- TbFe3(BO3)4 (R32): r²SCAN+U (remark: has imaginary modes) most imaginary phonon frequency -45 cm-1, highest phonon frequency 1412 cm-1, highest longitudinal phonon frequency at gamma 1401 cm-1
- LiReO2F4 (P-42_1m): r²SCAN+rVV10 (remark: has imaginary modes) most imaginary phonon frequency -29 cm-1, highest phonon frequency 1064 cm-1
- Sr5Nb4O15 (P-3m1): r²SCAN (remark: has imaginary modes) most imaginary phonon frequency -136 cm-1, highest phonon frequency 877 cm-1, highest longitudinal phonon frequency at gamma 877 cm-1
- CsSb2F7 (C2/c): r²SCAN (remark: has imaginary modes) most imaginary phonon frequency -19 cm-1, highest phonon frequency 594 cm-1, highest longitudinal phonon frequency at gamma 594 cm-1
- Ca2SnO4 (Pccn): r²SCAN (remark: has imaginary modes) most imaginary phonon frequency -109 cm-1, highest phonon frequency 775 cm-1
- Ba2NbN3 (Cmce): r²SCAN (remark: has imaginary modes) most imaginary phonon frequency -78 cm-1, highest phonon frequency 929 cm-1
- CrMoO4 (Cmmm): r²SCAN+U (remark: has imaginary modes) most imaginary phonon frequency -44 cm-1
- YBi3O6 (R-3): r²SCAN (remark: has imaginary modes) most imaginary phonon frequency -56 cm-1, highest phonon frequency 652 cm-1, highest longitudinal phonon frequency at gamma 630 cm-1
- HfTeS4 (P2/m): r²SCAN+rVV10 (remark: has imaginary modes) most imaginary phonon frequency -41 cm-1, highest phonon frequency 326 cm-1
- Ba3Bi2O6 (I4/mmm): r²SCAN (remark: has imaginary modes) most imaginary phonon frequency -97 cm-1, highest phonon frequency 635 cm-1, highest longitudinal phonon frequency at gamma 635 cm-1
- SiTe (Cm): r²SCAN+rVV10 (remark: has imaginary modes) most imaginary phonon frequency -36 cm-1, highest phonon frequency 498 cm-1, highest longitudinal phonon frequency at gamma 491 cm-1
- AgRuF5 (C2/c): r²SCAN (remark: has imaginary modes) most imaginary phonon frequency -43 cm-1, highest phonon frequency 682 cm-1, highest longitudinal phonon frequency at gamma 682 cm-1
- Hf5S8 (R-3m): r²SCAN (remark: has imaginary modes) most imaginary phonon frequency -31 cm-1, highest phonon frequency 398 cm-1
- CaWO4 (Cmc21): r²SCAN (remark: has imaginary modes) most imaginary phonon frequency -151 cm-1, highest phonon frequency 975 cm-1, highest longitudinal phonon frequency at gamma 906 cm-1
- AgHfO(AsO4) (C2/c): r²SCAN (remark: has imaginary modes) most imaginary phonon frequency -17 cm-1, highest phonon frequency 930 cm-1
- CaCu2GaF8 (C2/m): r²SCAN (remark: has imaginary modes) most imaginary phonon frequency -26 cm-1